Simulation summary

DFT (PBEsol) run on CdZn₂Te₃ in C222₁, neutral Zn vacancy (site 2 of 2), pure-element reservoirs, 24-atom supercell finished: energy of formation = 2.3 eV
DFT (r2SCAN) run on Fe₁₅Ni in Pm3̄m, neutral Fe vacancy (site 1 of 4), 32-atom cell, Ni-rich growth conditions finished: energy of formation = 2.2 eV
PET-OMat-S (machine-learned potential) run on Fe₁₅Pd in Pm3̄m, neutral interstitial H, 32-atom cell, Fe-rich growth conditions finished: energy of formation = 0.1 eV
hybrid DFT (HSE06) run on In₆GaAlN₈ in Pm, neutral N vacancy (site 7 of 8), pure-element reservoirs, 32-atom supercell (remark: doubtful: it includes the strain energy of another functional's geometry) finished: energy of formation = 3.1 eV
hybrid DFT (HSE06) run on TaNbO₅ in C2, neutral O vacancy (site 1 of 6), pure-element reservoirs, 28-atom supercell (remark: doubtful: it includes the strain energy of another functional's geometry) finished: energy of formation = 6.7 eV
DFT (PBEsol) run on Sc₂PdGa₃ in P6₃/mmc, neutral Ga vacancy, pure-element reservoirs, 36-atom supercell finished: energy of formation = 1.7 eV
AM05 run on Ca₂RhAl₃ in R3̄m, neutral Ca antisite on the Al site, pure-element reservoirs, 24-atom supercell (remark: doubtful: it includes the strain energy of another functional's geometry) finished: energy of formation = 1.9 eV
hybrid DFT (HSE06) run on In3SbSe2 in I4/mmm, neutral In-on-Sb antisite, 30-atom cell, from the pure elements (remark: doubtful: it includes the strain energy of another functional's geometry) finished: energy of formation = 0.4 eV
TM run on La2Rh3GaSi4 in P-4m2, neutral Si interstitial, 30-atom cell, from the pure elements (remark: doubtful: it includes the strain energy of another functional's geometry) finished: energy of formation = 1.2 eV
DFT (PBEsol) run on Nb₄C₂SiSn in P6̄m2, neutral Nb antisite on the Si site, pure-element reservoirs, 32-atom supercell finished: energy of formation = 2.8 eV
DFT (r2SCAN) run on Mg₇Zn in P3m1, neutral Mg antisite on the Zn site, 72-atom cell, Mg-rich growth conditions finished: energy of formation = 0.0 eV
PET-OMat-S (machine-learned potential) run on PdNiCuIn2 in P3m1, neutral Cu-on-Pd antisite (next to 3 Cu, 5 In and 3 Ni), 30-atom cell, from the pure elements finished: energy of formation = 0.7 eV
PET-MAD-S 1.6 (machine-learned potential) run on Sr₂Pd₃AuGa₄ in P4̄m2, neutral Sr vacancy, pure-element reservoirs, 30-atom supercell finished: energy of formation = 3.6 eV
DFT (PBEsol) run on Mg2GaAl3O8 in R3m, neutral Al-on-Mg antisite (6-fold site), 56-atom cell, from the pure elements finished: energy of formation = 0.6 eV
DFT (r2SCAN) run on Ca₄AuAg₂ in R3̄m, neutral interstitial C, pure-element reservoirs, 28-atom supercell finished: energy of formation = 1.8 eV
DFT (r2SCAN) run on YPdSn in P31m, neutral Sn antisite on the Pd site (next to 3 Sn and 6 Y), pure-element reservoirs, 27-atom supercell finished: energy of formation = 1.7 eV